Task: estimate the optB88-vdW//rev-vdW-DF2 result for the reaction Ru(EtCp)2* → Ru(cyclo[C(CHCH3)CHCHCHCH])(EtCp)* + H* on Ru(0001) precovered with 3.8 CO per nm² (1.59 nm² cell) (remark: the same calculation in rev-vdW-DF2 missed its lab check on clean surfaces' barriers).
Answer: Ea from the adsorbed reactant 0.52 eV and change in apparent activation energy relative to the clean surface, both measured from the gas phase -0.36 eV

Task: estimate the optB88-vdW//rev-vdW-DF2 result for the surface reaction ScBr3(ads) → ScBr2(ads) + Br(ads) on Al/Sc-terminated Al3Sc(111) initially covered with CH3 at 8.6 per nm² (periodic surface cell of 1.16 square nanometres) (remark: the same calculation in rev-vdW-DF2 missed its lab check on clean surfaces' barriers; the layer rearranges into a higher form than its reference, and a lower one may exist; the barrier may be too high, as the path starts above the reactants' lowest state; the saddle has no imaginary mode on a rigid slab).
Answer: Ea from the adsorbed reactant 1.97 eV

Task: estimate the r2SCAN+rVV10//rev-vdW-DF2 result for the reaction NH3* → NH2* + H* on Ir(111) precovered with 1.9 CH2CHCH2 per nm² (1.03 nm² cell) (remark: the same calculation in rev-vdW-DF2 missed its lab check on clean surfaces' barriers).
Answer: Ea from the adsorbed reactant 1.27 eV, reverse Ea relative to isolated adsorbed products 1.09 eV and change in apparent activation energy relative to the clean surface, both measured from the gas phase 0.22 eV

Q: What does optB88-vdW//rev-vdW-DF2 give for the F-transfer step from adsorbed CH3F to the Rh(100) surface, CH3F* → CH3* + F* (remark: the same calculation in rev-vdW-DF2 missed its lab check; a lower path, on which other bonds change too, may exist)?
A: The Ea from the adsorbed reactant is 1.33 eV and the transition-state energy referenced to the vapor-phase reactant is 1.03 eV.

Task: estimate the RPBE//rev-vdW-DF2 result for the reaction NiCp(NO)* → Ni(NO)* + (Cp)* on Ni/Si-terminated NiSi(111) precovered with 4.3 I per nm² (periodic surface cell of 1.16 square nanometres) (remark: the layer rearranges into a higher form than its reference, and a lower one may exist; the saddle has no imaginary mode on a rigid slab; DFT didn't follow the whole path; the saddle is mainly another motion than the bond's breaking; further bonds break past the saddle).
Answer: Ea from the adsorbed reactant 1.95 eV

Q: What does rev-vdW-DF2 give for splitting of adsorbed CH into adsorbed carbon and adsorbed H on Al-terminated Ni2Al3(10-11) (remark: this method missed its lab check)?
A: The Ea from the adsorbed reactant is 1.95 eV.

Q: What does optB88-vdW//rev-vdW-DF2 give for the dissociation of adsorbed SiH3CH3 into adsorbed SiH2CH3 and H on the Co-covered, Si-terminated CoSi2(111) surface (5.4 Co nm⁻²) (periodic surface cell of 1.12 square nanometres) (remark: the same calculation in rev-vdW-DF2 missed its lab check on clean surfaces' barriers; an adsorbed state may be short-lived; it may split as it lands; the saddle has no imaginary mode on a rigid slab)?
A: The Ea from the adsorbed reactant is 0.02 eV.

Task: estimate the RPBE//rev-vdW-DF2 result for the reaction RhCl(CO)2* → Rh(CO)2* + Cl* on Si-terminated MnP-type RhSi(011) (axes b < a < c) precovered with 7.6 I per nm² (periodic surface cell of 1.58 square nanometres) (remark: the saddle is mainly another motion than the bond's breaking).
Answer: Ea from the adsorbed reactant 1.49 eV

Task: estimate the r2SCAN+rVV10//rev-vdW-DF2 result for the reaction Mo(N(CH3)2)4* → Mo(CH3NCH2)(N(CH3)2)3* + H* on Mo/Si-terminated tetragonal MoSi2(110) (remark: the same calculation in rev-vdW-DF2 missed its lab check).
Answer: Ea from the adsorbed reactant 0.70 eV and transition-state energy referenced to the vapor-phase reactant -3.66 eV

Task: estimate the RPBE//rev-vdW-DF2 result for SiI3N(CH3)2* decomposition to N(CH3)2* and SiI3* over the Si-terminated (210) facet of HfSi (lattice parameters ordered b < c < a) (remark: an adsorbate has partly split; it probably has a faster way to split; only an estimate, as no saddle converged).
Answer: Ea from the adsorbed reactant 0.52 eV

Task: estimate the RPBE//rev-vdW-DF2 result for the reaction Co(acac)2* → Co(acac)* + acac* on Co/Si-terminated CoSi(100) precovered with 1.9 acac per nm² (1.56 nm² cell, acac: acetylacetonate) (remark: a lower path may have been missed; only an estimate, as no saddle converged; the reactant is unbound in this method, so this means little).
Answer: Ea from the adsorbed reactant 3.12 eV

Q: What does rev-vdW-DF2 give for bond cleavage in SiH3CH3* giving SiH2CH3* + H* on Si-terminated C54-TiSi2(111) after preadsorption of 8.8 Br atoms nm⁻² (periodic surface cell of 1.36 square nanometres) (remark: this method missed its lab check on clean surfaces' barriers; the surface itself rearranges; an adsorbed state may be short-lived; the layer has a lower arrangement that the search missed; the search may have missed a lower arrangement of the layer; may include a further rebuilding of the surface; the layer is metastable)?
A: The Ea from the adsorbed reactant is 0.96 eV.

Task: estimate the optB88-vdW//rev-vdW-DF2 result for the reaction cyclo[C(CH3)(SiH3)CHCHCHCH]* → cyclo[C(CH3)(SiH2)CHCHCHCH]* + H* on Si-terminated ZrSi2(021) (axes c < a < b) (remark: the same calculation in rev-vdW-DF2 missed its lab check).
Answer: Ea from the adsorbed reactant 0.23 eV and transition-state energy referenced to the vapor-phase reactant -0.95 eV

Q: What does optB88-vdW//rev-vdW-DF2 give for the reaction AlI3* → AlI2* + I* on Al-terminated γ-TiAl(110) precovered with 3.7 CH3CH(CH3)O per nm² (1.37 nm² cell) (remark: the same calculation in rev-vdW-DF2 missed its lab check on clean surfaces' barriers; the surface itself rearranges; the layer rearranges into a higher form than its reference, and a lower one may exist; it may split as it lands; the saddle has no imaginary mode on a rigid slab; the search may have missed a lower arrangement of the layer; the barrier may be too low, as DFT didn't follow the whole path; an earlier saddle may be higher)?
A: The Ea from the adsorbed reactant is 0.27 eV.

Task: estimate the r2SCAN+rVV10//rev-vdW-DF2 result for *CH3C(CH)OH → *CH3C(CH)O + *H on the Al/Ru-terminated RuAl(110) facet (remark: the same calculation in rev-vdW-DF2 missed its lab check; the slab's lower magnetic state isn't used).
Answer: Ea from the adsorbed reactant 0.62 eV

Q: What does optB88-vdW//rev-vdW-DF2 give for surface decomposition of SiHBr* to SiBr* + H* on the Si termination of Mo5Si3(110) (remark: the same calculation in rev-vdW-DF2 missed its lab check)?
A: The Ea from the adsorbed reactant is 0.64 eV.

Q: What does r2SCAN+rVV10//rev-vdW-DF2 give for the reaction Cu(P(CH3)3)(acac)* → Cu(P(CH3)3)* + acac* on Al-terminated θ-CuAl2(001) precovered with 5.5 CH3 per nm² (1.83 nm² cell, acac: acetylacetonate) (remark: the same calculation in rev-vdW-DF2 missed its lab check on clean surfaces' barriers; the surface itself rearranges; the layer rearranges into a higher form than its reference, and a lower one may exist; it may split as it lands; only an estimate, as no saddle converged)?
A: The Ea from the adsorbed reactant is 0.25 eV.

Q: What does RPBE//rev-vdW-DF2 give for the breakdown of the cyclopentadienyl complex Al(N(CH3)2)2(Cp) into Al(N(CH3)2)(Cp) and N(CH3)2 (all adsorbed) on the aluminum/rhodium-terminated (110) face of RhAl (remark: an adsorbate's ring lies on the surface, and has nearly left its metal)?
A: The Ea from the adsorbed reactant is 0.28 eV.

Q: What does RPBE//rev-vdW-DF2 give for the reaction CH3CCHCCH2* → CH3CCHCCH* + H* on Sc/Si-terminated ScSi(010) (axes c < a < b)?
A: The Ea from the adsorbed reactant is 0.79 eV.

Q: What does optB88-vdW//rev-vdW-DF2 give for HCl* → Cl* + H* on Ni(111) (remark: the same calculation in rev-vdW-DF2 missed its lab check; the path may rise further; only an estimate, as no saddle converged)?
A: The Ea from the adsorbed reactant is 0.05 eV and the transition-state energy referenced to the vapor-phase reactant is -0.21 eV.

Task: estimate the rev-vdW-DF2 result for the reaction hfac* → CF2C(O)CHC(CF3)O* + F* on Al/Cu-terminated η2-CuAl(001) (axes b < c < a) (hfac: hexafluoroacetylacetonate) (remark: this method missed its lab check).
Answer: Ea from the adsorbed reactant 0.01 eV

Task: estimate the r2SCAN+rVV10//rev-vdW-DF2 result for Ti(CH3CH(CH3)O)3* → Ti(CH3CH(CH3)O)2* + CH3CH(CH3)O* on the Si/Ti-terminated Ti5Si3(0001) surface (remark: the same calculation in rev-vdW-DF2 missed its lab check; run without spin, with rev-vdW-DF2's change with spin added; the program warned about an electronic state).
Answer: Ea from the adsorbed reactant 0.66 eV

Q: What does rev-vdW-DF2 give for the dissociation of adsorbed MoOCl4 into adsorbed MoCl4 and O on the Cl-covered, Si-terminated Mo3Si(110) surface (7.4 Cl nm⁻²) (periodic surface cell of 1.35 square nanometres) (remark: this method missed its lab check on clean surfaces' barriers; the layer rearranges into a higher form than its reference, and a lower one may exist)?
A: The Ea from the adsorbed reactant is 1.22 eV.

Q: What does r2SCAN+rVV10//rev-vdW-DF2 give for the elementary step W(C6H6)* + * → W* + C6H6* on W(110) (remark: the same calculation in rev-vdW-DF2 missed its lab check; an adsorbate's ring lies on the surface, and has nearly left its metal)?
A: The Ea from the adsorbed reactant is 0.52 eV.

Q: What does r2SCAN+rVV10//rev-vdW-DF2 give for Al(N(CH3)2)Cl* → AlCl* + N(CH3)2* on the Al-terminated NiAl(100) surface (remark: the same calculation in rev-vdW-DF2 missed its lab check)?
A: The Ea from the adsorbed reactant is 1.02 eV.

Q: What does RPBE//rev-vdW-DF2 give for the reaction Hf(CH3O)(MeCp)2N* → Hf(MeCp)2N* + CH3O* on Hf/N-terminated HfN(100)?
A: The Ea from the adsorbed reactant is 0.91 eV.

Q: What does rev-vdW-DF2 give for the reaction HCOOH* → HCO* + OH* on Mo(321) precovered with 5.4 I per nm² (1.11 nm² cell) (remark: this method missed its lab check on clean surfaces' barriers; the layer rearranges into a higher form than its reference, and a lower one may exist)?
A: The Ea from the adsorbed reactant is 0.38 eV, the reverse Ea relative to isolated adsorbed products is 1.91 eV and the change in apparent activation energy relative to the clean surface, both measured from the gas phase is 1.38 eV.

Q: What does rev-vdW-DF2 give for the reaction Ni(CH2CHCH2)(Cp)* → Ni(CH2CHCH2)* + (Cp)* on Ni-terminated δ-Ni2Si(100) (axes b < a < c) precovered with 1.9 CH2CHCH2 per nm² (periodic surface cell of 1.05 square nanometres) (remark: this method missed its lab check on clean surfaces' barriers; the layer rearranges into a higher form than its reference, and a lower one may exist; an adsorbate's ring lies on the surface, and has nearly left its metal)?
A: The Ea from the adsorbed reactant is 0.21 eV.

Q: What does RPBE//rev-vdW-DF2 give for the reaction Zr(CH3)I3* → ZrI3* + CH3* on Al-terminated D023-ZrAl3(110)?
A: The Ea from the adsorbed reactant is 0.49 eV.

Q: What does optB88-vdW//rev-vdW-DF2 give for the reaction AlH3(N(CH3)3)* → AlH2(N(CH3)3)* + H* on Al-terminated Al3Ta(110) precovered with 17.2 Al per nm² (periodic surface cell of 1.4 square nanometres) (remark: the same calculation in rev-vdW-DF2 missed its lab check on clean surfaces' barriers)?
A: The Ea from the adsorbed reactant is 0.31 eV and the transition-state energy referenced to the vapor-phase reactant is -0.43 eV.